Calculated properties

AsInO₆Ti in P312, no. 149, compare: mixture by PBE against the same mixture → ΔE_PBE vs. competing-phase mixture 47 meV/atom
Al₅Ir₆Pt₇Zr₂ in P4/mmm, no. 123 by r²SCAN → D_calc 15.95 g/cm3, signed distance to the hull of all other phases (positive above) 36 meV/atom, atomization energy per atom 6.54 eV atom⁻¹, electronic density of states at the Fermi level N(E_F) 0.38 per eV per atom
AcGaGe in Imma, no. 74 by r²SCAN → cell volume per atom 25.8 Å³ per atom
Ga₄Ni₃ in Ia-3d, no. 230 by r²SCAN → D_calc 8.29 g/cm3, signed distance to the hull of all other phases (positive above) 13 meV/atom, atomization energy per atom 4.02 eV atom⁻¹, electronic density of states at the Fermi level N(E_F) 0.39 per eV per atom
4H-AlGaN₂ with a thickness of 10 µm and a doping density of 2 × 10^15 cm^-3 by VASP (PBE) → breakdown voltage (BV) 2990 V, log10 tunnel current at BV -2.51 A/cm², electron drift velocity at breakdown 0.795 10⁷ cm/s, E_th,h 3.78 eV
N₅Ta₄ in I4/m, no. 87, neutral N vacancy defect (VN), N-rich by r²SCAN → defect formation energy 2.66 eV
(110) AcGeRu surface in I4₁md, no. 109 by r²SCAN → work function Φ 3.46 eV
InLiO₂ in Pna2₁, no. 33 by r²SCAN+rVV10, averaged at 300 K → avg. m_h* 2.45 m₀
KGaH2 in Pnma, interstitial H by the study of a defect (r²SCAN, against HSE06's band edges) → mid-gap defect formation energy in the most favourable chemical-potential limit 1.34 eV
Lu₂Pd₂Sm in R-3, no. 148 by r²SCAN → signed distance to the hull of all other phases (positive above) 47 meV/atom, electronic density of states at the Fermi level N(E_F) 0.97 per eV per atom
Cd₂H₂O₆S in C2/c, no. 15 by r²SCAN → theoretical bandgap energy 3.37 eV
CuNb₃Os₂Sn₃ in P-62m, no. 189 by r²SCAN → G 61 GPa, elastic modulus 165 GPa